DFT results

HSE06 ΔSCF on r²SCAN geometries run on amorphous InGaZnO4 cooled from the melt at 3 K/ps, O atom (of a hydroxyl; neighbours Zn at 1.96 Å (which has 4 O), Zn at 2.01 Å (5 O); H at 0.968 Å; 0.97 Å from the defect) at an O vacancy holding two H (charge +2; as one H on metal and a hydroxyl; the missing O was bonded to 1 In, 1 Ga and 1 Zn; nearest metals In at 2.0 Å, Ga at 2.0 Å, Zn at 2.5 Å, Zn at 2.9 Å and Ga at 2.9 Å) (remark: a learned potential made the glass; without the cell's charged background, about 0.2 eV higher per unit of positive charge) finished: O 1s binding energy relative to the average for oxygen in the defect-free film = 1.12 eV
r²SCAN ΔSCF run on ZnO, tin substitutional on zinc paired with an oxygen vacancy defect (SnZn–VO), charge +2, atom: O with 3 Zn at 2.03 to 2.04 Å and 1 Sn at 2.06 Å, 2.1 Å from the defect (remark: such values missed their lab check) finished: O 1s core-level shift relative to the perfect crystal = 1.16 eV, initial-state contribution to the O 1s core-level shift relative to the perfect crystal = 1.34 eV, core-hole screening component of the oxygen 1s XPS chemical shift vs. the defect-free crystal = -0.18 eV
LAK ΔSCF on r²SCAN geometries run on amorphous oxide with a metal composition of In:Ga:Zn = 1:2:1, O atom (neighbours Ga at 1.89 Å (which has 4 O), Ga at 1.93 Å (5 O), Zn at 2.15 Å (4 O), Zn at 2.22 Å (4 O); 2.39 Å from the defect) at interstitial H (charge -1; as H on metal; nearest metals Ga at 1.6 Å, Zn at 2.1 Å, Ga at 2.7 Å, Ga at 3.1 Å and Ga at 3.2 Å) (remark: not checked against measurements; a learned potential made the glass; usually not the lowest form at this charge; includes a lasting rearrangement of the glass; without the cell's charged background, about 0.2 eV higher per unit of positive charge) finished: O 1s binding energy relative to the average for oxygen in the defect-free film = 0.28 eV
RPBE ΔSCF on r²SCAN+rVV10 geometries run on Ir(111)-(2×2) with 0.25 ML of O in fcc sites, O atom (bonded to 3 Ir of the surface) of adsorbed atomic O, coverage 0.98 per nm² (remark: not checked against measurements) finished: shift in O 1s core ionisation energy (binding energy plus adsorbate-free surface work function) relative to oxygen attached to 2 H in H2O gas = -4.20 eV
HSE06 ΔSCF on r²SCAN geometries run on amorphous oxide with a metal composition of In:Ga:Zn = 2:2:1, O atom (neighbours Ga at 1.91 Å (which has 4 O), Ga at 1.96 Å (5 O), Zn at 1.96 Å (5 O), Zn at 2.23 Å (3 O); 3.18 Å from the defect) at interstitial H (charge -1; as H on metal; nearest metals Zn at 1.6 Å, In at 2.0 Å, In at 3.3 Å, Ga at 3.4 Å and In at 3.6 Å) (remark: not checked against measurements; a learned potential made the glass; usually not the lowest form at this charge; includes a lasting rearrangement of the glass; without the cell's charged background, about 0.2 eV higher per unit of positive charge) finished: O 1s binding energy relative to the average for oxygen in the defect-free film = 0.52 eV
HSE06 ΔSCF on r²SCAN geometries run on a-In-Ga-O (cation ratio In:Ga = 1:1), O atom (neighbours Ga at 1.83 Å (which has 4 O), In at 2.05 Å (5 O), In at 2.19 Å (6 O); 2.9 Å from the defect) at an O vacancy (charge 0; the missing O was bonded to 3 In; nearest metals In at 1.7 Å, In at 1.9 Å, In at 2.6 Å, Ga at 3.4 Å and Ga at 3.5 Å) (remark: not checked against measurements; a learned potential made the glass) finished: O 1s binding energy relative to the average for oxygen in the defect-free film = -0.22 eV
r²SCAN ΔSCF run on a-In-Zn-O (cation ratio In:Zn = 1:1), O atom (of a hydroxyl; neighbours In at 2.12 Å (which has 5 O), In at 2.18 Å (5 O); H at 0.978 Å; 0.98 Å from the defect) at an O vacancy holding two H (charge +2; as one H on metal and a hydroxyl; the missing O was bonded to 3 In and 1 Zn; nearest metals Zn at 1.9 Å, In at 2.2 Å, In at 2.2 Å, In at 2.7 Å and Zn at 3.3 Å) (remark: a learned potential made the glass; the structure isn't a minimum in HSE06; without the cell's charged background, about 0.2 eV higher per unit of positive charge) finished: O 1s binding energy relative to the average for oxygen in the defect-free film = 1.31 eV
r²SCAN ΔSCF on HSE06 geometries run on non-crystalline La2O3 layer over a non-crystalline SiO2 underlayer, O atom (bonded to 5 La at 2.35 to 2.96 Å; 4.4 Å into the amorphous La2O3 from the interface) in a stack (remark: atoms' shifts narrowly missed their lab check; one small model of the interface) finished: ΔEB(O 1s) referenced to the average line position inside the a-La2O3 layer = 0.16 eV
HSE06 ΔSCF on r²SCAN geometries run on a-In-Zn-O (cation ratio In:Zn = 1:3), O atom (neighbours Zn at 1.92 Å (which has 4 O), In at 2.23 Å (6 O), In at 2.24 Å (5 O), In at 2.38 Å (6 O)), defect-free, quenched sample 2 (remark: not checked against measurements; a learned potential made the glass) finished: O 1s binding energy relative to the average for oxygen in the defect-free film = -0.06 eV
PBEsol ΔSCF on r²SCAN+rVV10 geometries run on Ru(0001) slab with an ordered (2×2) overlayer of O adatoms in threefold hcp positions (¼ monolayer), O atom (bonded to H and C, and to Ru of the surface; donating an H bond to O) of intact adsorbed EtOH, coverage 0.99 per nm² (remark: not checked against measurements) finished: core-level O 1s binding-energy shift (relative to O bonded to H and C in gaseous EtOH, after adding the adsorbate-free surface's work function) = -0.46 eV
PBEsol ΔSCF on r²SCAN+rVV10 geometries run on hydroxylated α-Al2O3(0001), with 15.3 bridging OH per nm², O atom (in a molecule with no bond to the surface; bonded to C; accepting 3 H bonds from O) of intact adsorbed hexafluoroacetylacetone (enol), coverage 0.73 per nm² (remark: not checked against measurements; at best metastable, as a reacted form is lower; less sure, as electrons probably drifted into a level that the hole pulls down; a charge-transfer final state, so the main line may lie higher) finished: core-level O 1s binding-energy shift (relative to O bonded to C in gaseous Hhfac) = -1.64 eV
LAK ΔSCF on r²SCAN geometries run on amorphous-phase In2O3, O atom (neighbours In at 2.09 Å (which has 6 O), In at 2.15 Å (6 O), In at 2.18 Å (6 O), In at 2.32 Å (6 O)), defect-free, quenched sample 2 (remark: not checked against measurements; a learned potential made the glass) finished: O 1s binding energy relative to the average for oxygen in the defect-free film = -0.02 eV
PBEsol ΔSCF on HSE06 geometries run on nitrided SiO2 on (110) silicon, O atom (bonded to 2 Si at 1.60 to 1.66 Å with an angle of 158°; 3.2 Å from the defect's centre; 0.7 Å into the amorphous SiO2 from the interface) at a Si dangling bond (backed by three Si, a centre of the Pb family) (charge -1; 0.4 Å into the Si from the interface) in a stack (remark: atoms' shifts narrowly missed their lab check; one small model of the interface) finished: O 1s core-level shift (CLS) referenced to the same atom in the defect-free cell = -0.49 eV, initial-state contribution to the O 1s core-level shift relative to the same atom without the defect = -0.49 eV, ΔEB^final(O 1s), screening term only, vs. the same atom without the defect = 0.00 eV
PBEsol ΔSCF on r²SCAN geometries run on monoclinic HfO2, magnesium substitutional on hafnium paired with a hydrogen interstitial (Mg_Hf–H_i), charge -1, atom: O with 3 Hf at 2.09 to 2.22 Å and 1 Mg at 2.14 Å, 2.1 Å from the defect (remark: such values missed their lab check) finished: O 1s binding energy shift with respect to the corresponding site in the pristine bulk = -0.61 eV, O 1s XPS chemical shift vs. the mean of all oxygen sites in the defect-free crystal = -0.38 eV
r²SCAN ΔSCF on HSE06 geometries run on Si3N4 with an overlayer of SiO2 (model 2), O atom (bonded to 2 Si at 1.67 to 1.68 Å with an angle of 114°; 2.5 Å from the defect's centre; 2.0 Å into the amorphous Si3N4 from the interface) at a Si dangling bond (backed by three N) (charge -1; 2.5 Å into the amorphous Si3N4 from the interface) in a stack (remark: atoms' shifts narrowly missed their lab check; one small model of the interface) finished: O 1s core-level shift (CLS) referenced to the same atom in the defect-free cell = -1.25 eV
LAK ΔSCF on r²SCAN geometries run on amorphous oxide with a metal composition of In:Ga:Zn = 5:1:6, O atom (of a hydroxyl; neighbours Zn at 1.90 Å (which has 4 O), In at 2.34 Å (4 O); H at 0.971 Å; 0.97 Å from the defect) at interstitial H (charge -1; as a hydroxyl; nearest metals Zn at 2.3 Å, Zn at 2.4 Å, In at 2.7 Å, In at 2.7 Å and In at 3.1 Å) (remark: a learned potential made the glass; metals trap two of the electrons, and in HSE06 such forms are almost never as stable as charge +1; includes a lasting rearrangement of the glass; without the cell's charged background, about 0.2 eV higher per unit of positive charge) finished: O 1s binding energy relative to the average for oxygen in the defect-free film = 0.76 eV